DFT results

1. tetragonal Sr2NiIrO6 (space group I4/m, tetragonal): r²SCAN+U net moment 0.0 μB per atom
2. tetragonal CsCo2F7 (space group P4/mbm, tetragonal): r2SCAN meta-GGA net moment 0.0 μB per atom
3. cubic YPtCd2 (space group Fm-3m, cubic): r2SCAN meta-GGA net moment 0.0 μB per atom
4. trigonal VO(BO3) (space group P3m1, trigonal): DFT (PBE) net moment 0.0 μB per atom
5. rhombohedral B2CS (space group R3m, rhombohedral): r2SCAN meta-GGA net moment 0.0 μB per atom
6. sulvanite Cu3NbS4 (space group P-43m, cubic): r2SCAN meta-GGA net moment 0.0 μB per atom
7. LuThPt2 (space group P21/m): r2SCAN meta-GGA net moment 0.0 μB per atom
8. Li5BiS4 (space group R3m): r²SCAN+rVV10 net moment 0.0 μB per atom